bare bixbyite Y2O3(111), surface Y atom (bonded to 5 O, and to 2 O of the adsorbate; 1.1 Å below the adsorbate-free surface's top heavy atom) beside reacted hexafluoroacetylacetone (enol) (split into C5HF6O2 (on Y) and H (on O)), coverage 0.52 per nm² | HSE06 ΔSCF on r²SCAN+rVV10 geometries (remark: its lab check passed, but had no case like this; its calibration, in a metal, may not carry over; other products may be lower; less sure for a transition metal in a compound) | BE(Y 3d5/2) relative to E<sub>vac</sub> of the surface prior to adsorption (single-line experimental calibration): 161.20 eV